| Formula | Space group | Method | Average volume per atom [Å³/atom] |
|---|---|---|---|
| Mg₈Cd₈OTe₈Se₇ | No. 1 | HSEsol | 29 |